Simulation summary

| Crystal | Symmetry | System | Theory | Remark | Volume change per Pb atom (from the pure host) [Å³] |
|---|---|---|---|---|---|
| Ge | Fd-3m | ordered alloy with Pb on 1 of 16 Ge sites, neutral Ge15Pb cell of symmetry F-43m | r2SCAN | good to about 1 Å³ | 16.5 |